We ran GGA-PBE on Ca<sub>2</sub>HgB<sub>2</sub>O<sub>6</sub> (R-3m, #166) and found that its formation energy is -2.2 eV per atom.